Simulation summary

HSE06 run on AuGaO2 (R-3m), at 20 GPa finished: volumetric strain = -9.007 %
r2SCAN run on Al2NP (P3m1, No. 156), 1.5 GPa finished: volumetric strain = -1.189 %